Calculated properties

Calculations on the dissociation of adsorbed CH₂CNHC into adsorbed CH₂CNC and H on Rh(111) with harmonic transition-state theory on rev-vdW-DF2 (remark: this method missed its lab check on barriers) yield a log10(kf/s⁻¹) at 200 °C of 1.0, a log10(kf/s⁻¹) at 300 °C of 3.1, a log10(kf/s⁻¹) at 400 °C of 4.6 and a log10 of the reverse rate coefficient in s⁻¹ per surface site at 300 °C, for unit coverages of the reacting species of 1.7.

Calculations on interstitial Cu in amorphous ZnSnO₃ (charge -1, Fermi level at mid-gap, mean over cells' lowest sites) with PBEsol on r2SCAN geometries (remark: not checked against measurements; a learned potential made the glass; charge or spin leaves the guest in some cells) yield a solution energy referenced to bulk Cu of 0.37 eV and a solution energy relative to a free Cu atom of -3.70 eV.

Calculations on rutile-type CoF₂ with r2SCAN+rVV10//rev-vdW-DF2 (remark: not checked against measurements; open d shells are described poorly without a U) yield an E_f of -2.30 eV per atom. As measured, it has a formation enthalpy of -671.5 kJ/mol (298.15 K).

Calculations on the reaction B-C + NH3 → B-NH2 + H-C of one molecule with one B-C bond in amorphous SiBCN containing 8 atomic percent hydrogen (modeled as Si₂₈B₂₄N₅₄C₈H₁₀) (at one 1.57 Å bond picked as typical, with the attacked B bonded to 2 N and 1 C, and the leaving C to 2 B and 2 Si at angles of 108°, 113° and 114° to the bond) with r2SCAN+rVV10 (remark: this method missed its lab check on reaction energies; the glass is a bond-switching model; this glass's gap and easiest reactions may be those of defects) yield a net reaction energy E_rxn (reference: molecule in vacuum and empty glass matrix, negative values favorable) of 0.08 eV.

Calculations on antimony on a lattice site next to an interstitial nitrogen atom in c-Si (charge +1, spin 1/2, about Cs symmetry, nucleus: Si with 1 N at 1.73 Å and 2 Si at 2.29 Å, with the most spin) with HSE06 (remark: sensitive to the k-mesh; the isotropic part lacks core polarization) yield a Fermi-contact hyperfine coupling a for silicon-29 of -149 MHz and a ²⁹Si dipolar hyperfine coupling T (A∥ = a_iso + 2T) of -49.0 MHz.

With r2SCAN+rVV10, we obtain for the band of the rock of CH3 bonded to Si (mixed with the antisymmetric Si-C stretch of CH3 bonded to Si; the 3rd highest in wavenumber of 3 such; 3 modes per cell) at the reacting site after the step O-H* + SiMe3Cl → O-SiMe3* + HCl on hydroxylated monoclinic HfO2(-111), with 2.3 terminal OH and 2.3 bridging OH per nm² (1.3 nm² cell) (remark: such values missed their lab check in r2SCAN+rVV10; the product may have lower forms) a harmonic wavenumber of the lowest mode in the band of 671 cm⁻¹ and a highest harmonic normal-mode frequency within the band of 691 cm⁻¹.

Calculations on Sb-substituted 3C-SiC (F-43m, 1.56% of the Si sublattice, dopant concentration 7.6×10²⁰ cm⁻³) (periodic array of neutral dopants, at the undoped r2SCAN lattice, no spin-orbit coupling) with LAK on r2SCAN geometries (remark: the same calculation in HSE06 missed its lab check) yield a calculated doping-induced band gap change between the host-like band edges of -0.038 eV.

With transition-state theory on HSE06-D3(BJ)//r2SCAN+rVV10, we obtain for Mo(CO)6 adsorbed on a full inhibitor layer of HCOOH (bound by HCOOH + OH* → CHO2* + H2O; 4.5 per nm²), less one molecule per cell, on OH-terminated amorphous Al₂O₃ (7.2 OH nm⁻²) (1.11 nm² cell, gas at 10 Pa) (remark: not checked against measurements; one patch of a glass that a learned potential made; the slab has a lower form; with estimated vibrations) a base-10 logarithm of the equilibrium fractional coverage of the intact adsorbate at 250 °C, without reactions of -6.2.

Calculations on the dissociation of an isolated ZrClBr₂ molecule into ZrClBr and Br⁻ upon capture of a free electron with B2GP-PLYP-D3(BJ)//ωB97X-D3(BJ) (remark: not checked against measurements) yield a thermodynamic energy threshold E_thr at 0 K of 1.41 eV.

Calculations on the reaction SnFI₃(g) + e⁻ → SnFI₂⁺(g) + I(g) + 2e⁻ with B2GP-PLYP-D3(BJ)//ωB97X-D3(BJ) (remark: not checked against measurements) yield a thermodynamic energy threshold E_thr at 0 K of 10.50 eV.

Calculations on an O atom (bonded to 2 In and 1 Ga at 1.83 to 2.12 Å) in a-InGaZnO₄ (cooling rate 3 K/ps) (defect-free, quenched sample 7) with r2SCAN with semicore states (remark: such values missed their lab check; a learned potential made the glass) yield a ¹⁷O quadrupole coupling constant (C_Q) of 5.26 MHz.

Calculations on 2H-WS₂ (space group P63/mmc) doped with 2.3×10²¹ cm⁻³ chlorine occupying 6.25% of the sulfur sites (bulk layered crystal, periodic array of neutral dopants, at the undoped r2SCAN+rVV10 lattice, no spin-orbit coupling) with HSE06 on r2SCAN+rVV10 geometries (remark: this method missed its lab check) yield a calculated ΔEg (undoped host, same electron density, jellium background) of -0.037 eV.

With rev-vdW-DF2, we obtain for solid Ga(iPr-guan)(NMe2)2 (molecular crystal, space group P21/c, 4 formula units per primitive cell) a density of 1.241 g/cm^3 and a length of the unique-axis lattice vector of 13.708 Å.

Calculations on the aqueous conversion of [Mn(C2H4NO2)(H2O)4]⁺ (octahedral, sextet, ligand bound by 1 amine N and 1 carboxyl O) to [Mn(C2H4NO2)(H2O)5]⁺ (capped trigonal prismatic, sextet, ligand bound by 1 amine N and 1 carboxyl O) (balanced by liquid water; ligand, in any protonation state: glycinate) with r2SCAN-D4/SMD//B3LYP-D4 with no outer waters (remark: not checked against measurements) yield a standard-state Gibbs free energy change (25 °C) of 16.9 kJ mol⁻¹.

Calculations on one Cr atom on free-standing monolayer 1H-MoSe2 with two neighbouring empty Se columns with rev-vdW-DF2 on r2SCAN+rVV10 geometries (remark: not checked against measurements; assumes that the spin changes freely; leaving the opening costs more) yield an energy barrier for passing through the monolayer from the landing site of 0.13 eV and an energy barrier for passing through the monolayer from its lowest-energy site of 0.32 eV.

Calculations on the reaction Al(CH3CH(CH2)CH3)3* + Ti(N(CH3)2)2Cl2* → Al(CH3CH(CH2)CH3)3Cl* + Ti(N(CH3)2)2Cl* on Al-terminated Al3Ti(110) with rev-vdW-DF2 (remark: this method puts whole depositions too far uphill) yield a ΔEr (each adsorbed species calculated separately) of 0.07 eV.